Calculated properties

chalcopyrite CuGaSe2, temperature: 300, doping: 20 by r²SCAN's bands with HSE06's correction to the gap (with spin-orbit coupling) => computed signed energy gap E_g including SOC (negative for overlapping bands) 1.33 eV
K2AuAlAs2 (space group P42/m), temperature: 300, doping: 20 by r²SCAN's bands with HSE06's correction to the gap (with spin-orbit coupling) => computed signed energy gap E_g including SOC (negative for overlapping bands) 2.00 eV